Calculated properties

According to PBE+rVV10L, tetragonal PbTi2ZrO6 (P4/mmm, No. 123) has an average DOS within approximately ±0.2 eV of the Fermi level of 0.494 states/eV per atom, a spin polarization near EF of 37.48 % and a maximum local spin moment of 0.678 Bohr magnetons.
At the DFT-LDA level, monoclinic Ge4Si3C (Cm, No. 8) (biaxially strained by -3.6% in the (001) plane) shows an average DOS within approximately ±0.2 eV of the Fermi level of 0.123 states/eV per atom.
According to GGA-PBEsol, tetragonal Sr2CoVO6 (P4/mmm, No. 123) (pressure: 4 GPa) has an average DOS within approximately ±0.2 eV of the Fermi level of 0.415 states/eV per atom and a spin polarization near EF of -59.96 %.
According to PBE+D3(BJ), orthorhombic Sn3CdO4 (Amm2, No. 38) has an average DOS within approximately ±0.2 eV of the Fermi level of 0.057 states/eV per atom.